Calculated properties

## CrB-type SrGe (Cmcm)
PBEsol results
phonon-limited electrical resistivity at room temperature in the lowest-resistivity direction: 21.63 μΩ·cm
electrical resistivity anisotropy ratio (max/min): 3.93
resistivity due to phonon scattering at 77 K, calculated with Ziman's formula: 6.51 μΩ·cm
phonon-limited temperature coefficient of resistivity α (300 K): 0.35 % per K
Drude relaxation time at room temperature: 17.4 fs
plasma frequency (PBEsol): 2.80 eV

## OsB (P-6m2)
PBEsol results
net spin moment: 0.00 μ_B/atom